Calculated properties

Q: What does r2SCANh give for RaCd30S31 (space group R-3)?
A: The volumetric mass density is 5.96 g/cm³ and the decomposition energy (negative if stable) is 104 meV per atom.

Task: estimate the r2SCAN+rVV10 result for Bi2MgO4 (space group R-3m).
Answer: volumetric mass density 8.16 g/cm³, decomposition energy (negative if stable) 377 meV per atom and cohesive energy (E_coh) 4.06 eV/atom

Q: What does DFT (r2SCAN) give for trigonal potassium tetratitanate (space group P-3c1)?
A: The volumetric mass density is 3.54 g/cm³, the decomposition energy (negative if stable) is 57 meV per atom and the cohesive energy (E_coh) is 6.13 eV/atom.

Q: What does r2SCAN+U give for Cu3HfTa3O11 (space group P63/m)?
A: The volumetric mass density is 8.41 g/cm³ and the decomposition energy (negative if stable) is 30 meV per atom.